Calculated properties

r2SCAN+U predicts that RbCrS2O8 [P-3, no. 147] (at 300 K) has a phonon frequency at 50% of cumulative κ_lat (grain size 100 nm) of 93 cm⁻¹.
r2SCAN+U predicts that Cr4Mn3LaO12 [Im-3, no. 204] (at 600 K) has a phonon frequency at 50% of cumulative κ_lat (grain size 100 nm) of 95 cm⁻¹ and a phonon frequency at 90% of cumulative κ_lat (grain size 100 nm) of 293 cm⁻¹.
r2SCAN gives SrZr4As6O24 [R-3, no. 148] (at 300 K) a phonon frequency at 50% of cumulative κ_lat (grain size 100 nm) of 84 cm⁻¹ and a phonon frequency at 90% of cumulative κ_lat (grain size 100 nm) of 277 cm⁻¹.
r2SCAN+rVV10 predicts that cesium uranyl bromide (Cs2UO2Br4) [P21/c, no. 14] (at 300 K) has a phonon frequency at 90% of cumulative κ_lat (grain size 100 nm) of 84 cm⁻¹.
r2SCAN+U predicts that Cr3RbO8 [C2/m, no. 12] (at 300 K) has a phonon frequency at 50% of cumulative κ_lat (grain size 100 nm) of 117 cm⁻¹ and a phonon frequency at 90% of cumulative κ_lat (grain size 100 nm) of 372 cm⁻¹.
r2SCAN predicts that Ti3WP6O24 [R3, no. 146] (at 300 K) has a phonon frequency at 50% of cumulative κ_lat (grain size 100 nm) of 90 cm⁻¹ and a phonon frequency at 90% of cumulative κ_lat (grain size 100 nm) of 330 cm⁻¹.
r2SCAN gives calcium metatantalate (CaTa2O6) [P42/mnm, no. 136] (at 300 K) a phonon frequency at 50% of cumulative κ_lat (grain size 100 nm) of 84 cm⁻¹ and a phonon frequency at 90% of cumulative κ_lat (grain size 100 nm) of 293 cm⁻¹.
r2SCAN gives Na3MoO4Cl [P4/nmm] (at 300 K) a phonon frequency at 90% of cumulative κ_lat (grain size 100 nm) of 360 cm⁻¹.
r2SCAN gives witherite (barium carbonate) (at 300 K) a phonon frequency at 90% of cumulative κ_lat (grain size 100 nm) of 140 cm⁻¹.
r2SCAN gives ε-magnesium hydroxyphosphate (at 300 K) a phonon frequency at 50% of cumulative κ_lat (grain size 100 nm) of 102 cm⁻¹.
r2SCAN gives CuRhF6 [R-3] (at 300 K) a phonon frequency at 50% of cumulative κ_lat (grain size 100 nm) of 88 cm⁻¹ and a phonon frequency at 90% of cumulative κ_lat (grain size 100 nm) of 190 cm⁻¹.
r2SCAN+U gives MoVCrO7 [P-1, no. 2] (at 600 K) a phonon frequency at 50% of cumulative κ_lat (grain size 100 nm) of 95 cm⁻¹.
r2SCAN+U gives Mo2YCaO8 [I-4, no. 82] (at 300 K) a phonon frequency at 50% of cumulative κ_lat (grain size 100 nm) of 66 cm⁻¹ and a phonon frequency at 90% of cumulative κ_lat (grain size 100 nm) of 245 cm⁻¹.
r2SCAN gives CsZr2As3O12 [R-3c, no. 167] (at 300 K) a phonon frequency at 90% of cumulative κ_lat (grain size 100 nm) of 268 cm⁻¹.
r2SCAN predicts that RbLuS2O8 [P2/c, no. 13] (at 300 K) has a phonon frequency at 90% of cumulative κ_lat (grain size 100 nm) of 204 cm⁻¹.
r2SCAN predicts that Mg4P6N12Se [I-43m] (at 600 K) has a phonon frequency at 50% of cumulative κ_lat (grain size 100 nm) of 132 cm⁻¹ and a phonon frequency at 90% of cumulative κ_lat (grain size 100 nm) of 400 cm⁻¹.
r2SCAN gives double perovskite strontium aluminum tantalate (at 600 K) a phonon frequency at 50% of cumulative κ_lat (grain size 100 nm) of 169 cm⁻¹ and a phonon frequency at 90% of cumulative κ_lat (grain size 100 nm) of 402 cm⁻¹.
r2SCAN predicts that PbRaSi2O6 [Cmcm, no. 63] (at 300 K) has a phonon frequency at 50% of cumulative κ_lat (grain size 100 nm) of 83 cm⁻¹.
r2SCAN gives CaLaO4B [Pnma, no. 62] (at 300 K) a phonon frequency at 90% of cumulative κ_lat (grain size 100 nm) of 342 cm⁻¹.